Simulation summary

trigonal NiSiP<sub>2</sub>(11-20) (P3m1), t<sub>film</sub> = 5.2 Å by DFT (LDA) (remark: doubtful: it includes the strain energy of another functional's geometry) → surface energy 1.1 J/m²
cubic Ba<sub>2</sub>InReO<sub>6</sub> (Fm-3m), Pb-for-In substitution, 1 out of 4 by hybrid DFT (HSE06) → density of states within about 0.4 eV of the Fermi level 0.013 states/eV per atom, net spin moment of the cell 7 μB, largest spin moment on one atom 1.106 μB